InBiS2 in P2/c by PBEsol => unit cell dimension a 8.264 angstrom, b lattice parameter 3.616 angstrom, lattice parameter c 6.644 angstrom, volumetric mass density 6.544 g/cm³, average nearest-neighbor distance 2.618 angstrom, conventional unit-cell parameter β 97.44 °
Mg4CdHgSn2Se8 in No. 6 by AK13 (remark: doubtful) => hole effective mass mh* harmonically averaged over directions 1.285 m0
ScHfTi5Nb in No. 38 by MACE-MPA-0 (machine-learned potential) => mean atomic volume 18.5 A^3/atom
MgMo5S8 in No. 216 by MACE-MPA-0 (machine-learned potential) => polycrystalline P-wave velocity 5.703 km s⁻¹, polycrystalline transverse sound velocity 2.133 km s⁻¹, Debye temperature (elastic) 274.8 K